formula & symmetry & functional & r2SCAN gap without the coupling [eV] & experiment \\
\hline
triclinic C14H15N3O5S2 & #1 & r2SCAN & 2.13 & - \\
CaBi4Ti4O15 & Cmc21 & r2SCAN & 2.89 & band gap 3.36 eV \\
SrHg2Br6 & C2/m & r2SCAN & 1.73 & - \\
Cs2SrCd2O4 & C2/m & r2SCAN & 1.94 & - \\
monoclinic copper(I) sulfate & #15 & r2SCAN & 1.59 & - \\
Sr2AcAlO5 & I4/mcm & r2SCAN & 4.78 & - \\
tetragonal strontium lanthanum aluminate & #107 & r2SCAN & 3.53 & - \\
cubic Cs4SrSn3Br12 & #229 & r2SCAN & 1.69 & - \\